DFT results

crystal  symmetry  functional  result  observed
Ac2MgGeO6  Fm-3m  r2SCAN  ρ 8.79 g/cm3; decomposition energy ΔE_d (compound minus competing phases) -28 meV per atom; cohesion energy 6.09 eV atom⁻¹  -
Fe3Rh2Sn  P-3m1, #164  r2SCAN+rVV10  largest principal value of the plasma frequency tensor 5.21 eV; difference in squared plasma frequency (majority spin minus minority spin) 20.8 eV²  -
RhOCl  Pmmn  r2SCAN+rVV10  ρ 5.31 g/cm3; decomposition energy ΔE_d (compound minus competing phases) 86 meV per atom; cohesion energy 4.18 eV atom⁻¹  -
OSr  P6_3/mmc, #194  HSE06  calculated E_g (direct) 4.02 eV; ρ 4.25 g/cm3; decomposition energy ΔE_d (compound minus competing phases) 63 meV per atom  OSr (Fm-3m): density 5.009 g/cm³ (298 K); OSr (phase not stated): smallest direct gap 5.79 eV (2 K, at X)